Within DFT (r2SCAN), MoNbV2C3 (space group R3m) is found to have a N(E) within ~0.2 eV of E_F of 0.558 states/eV per atom.
Bi3Se4 (space group R-3m) (biaxially strained by -3% in the (0001) plane) was studied in rev-vdW-DF2, where its N(E) within ~0.2 eV of E_F equals 0.496 states/eV per atom and its average in-plane stress (σ_xx + σ_yy)/2 (tensile > 0) equals -1.395 GPa.